{"formula": "Ga2 Li1 Sb1 Se2", "sg": "P63mc, #186", "case": "temperature: 300, carriers: electrons, doping: 19", "xc": "r²SCAN", "best-to-worst-axis S²σ ratio at 300 K from AMSET, at the electron concentration that maximizes the best-axis S²σ": 6.4, "maximum n-type thermoelectric figure of merit at 300 K for an assumed κ_L": 0.26, "conduction-band deformation potential [eV]": 5.5, "electronic dielectric constant supplied to AMSET": 7.6}
{"formula": "InGaN2", "sg": "P-4m2", "case": "temperature: 300, carriers: electrons, doping: 19", "xc": "r²SCAN", "best-to-worst-axis S²σ ratio at 300 K from AMSET, at the electron concentration that maximizes the best-axis S²σ": 1.3, "maximum n-type thermoelectric figure of merit at 300 K for an assumed κ_L": 0.17, "conduction-band deformation potential [eV]": 3.1, "electronic dielectric constant supplied to AMSET": 7.6, "static relative permittivity supplied to AMSET": 12.8, "effective polar-mode energy E_po [meV]": 74}
{"formula": "Ag15 Al16 In1 S8 Se24", "sg": "P1, #1", "case": "temperature: 300, carriers: electrons, doping: 19", "xc": "r²SCAN", "best-to-worst-axis S²σ ratio at 300 K from AMSET, at the electron concentration that maximizes the best-axis S²σ": 1.2, "maximum n-type thermoelectric figure of merit at 300 K for an assumed κ_L": 0.15, "conduction-band deformation potential [eV]": 4.8, "electronic dielectric constant supplied to AMSET": 6.1, "static relative permittivity supplied to AMSET": 9.0}